When the N_O defect in amorphous InGaZnO4 (site: O, original bonds: O–In 2.05 Å, O–In 2.06 Å, O–In 2.12 Å) is calculated with r²SCAN (remark: a learned potential made the glass; not checked against measurements, and a related check on crystals missed; a single hole may be bound too weakly; one site in one model; includes a lasting rearrangement of the glass), the donor level (+/0) below E_c is 1.16 eV and the donor level (+/0) above E_v is 0.13 eV.